Calculated properties

Compound & Symmetry & Case & Method & Remark & Result \\
\hline
the aqueous cleavage of the Si-Sb bond of Si(OH)3-SbH2 (a cluster model of antimony-doped silicon) by HF2⁻ & - & 3 further explicit waters, etchant at 1 mol/L, associative path & r2SCAN-D4/SMD//B3LYP-D4 & this method missed its lab check & Gibbs free energy of the reactant complex relative to the separated reactants at 25 °C 2.7 kJ/mol; first transition-state free energy referenced to the reactants at infinite separation (silicon–fluorine bond formation, 25 °C) 49.2 kJ/mol; ΔG of the first intermediate (adduct) vs. separated reactants at 25 °C 26.8 kJ/mol; Gibbs free energy of the second intermediate (bond cleaved, new group on the central atom) relative to the separated reactants at 25 °C -19.4 kJ/mol; free energy of the H-transfer transition state TS3 relative to the isolated reactants at 25 °C -12.4 kJ/mol; product-complex free energy at 25 °C, referenced to the free reactants -89.3 kJ/mol \\
underdense amorphous InGaZnO4 of density 5.53 g/cm³ & - & In atom (bonded to 6 O; 3.59 Å from the defect) at interstitial H (charge +1; as a hydroxyl; nearest metals Zn at 2.4 Å, Ga at 2.7 Å, Zn at 2.8 Å, Ga at 2.8 Å and Zn at 2.9 Å) & LAK on r2SCAN geometries & such values missed their lab check, which had only other elements; a learned potential made the glass & ¹¹⁵In C_Q 178 MHz \\
cubic silicon & Fd-3m, cubic & substitutional Te on the Si site at a perfect 60° dislocation, Burgers vector 1/2⟨110⟩, line along ⟨110⟩, glide plane (111), core structure: glide set, with a 5/7 ring and its core atoms paired along the line, one defect per 15.4 Å of line & r2SCAN & - & nearest-neighbour distance of Te in the bulk, charge state +2 2.63 Å; net charge on the tellurium atom from Löwdin population analysis, for the bulk defect with total charge +2 0.43 e \\
Si(OH)F2-CH2SiH3 (SiC or SiCO model cluster), Si-C bond cleavage by two HF in water & - & 3 extra explicit H2O, [preassociated etchant] = 1 M, associative mechanism & ωB97M-V/SMD//B3LYP-D4 & this method missed its lab check; B3LYP-D4 and ωB97M-V disagree, so the saddle may be misplaced & largest free energy barrier at 25 °C measured from the reactants or any preceding minimum 132.7 kJ/mol; log10 of the Eyring rate constant per bond (s⁻¹) at 25 °C and 1 M preassociated etchant -10.5 \\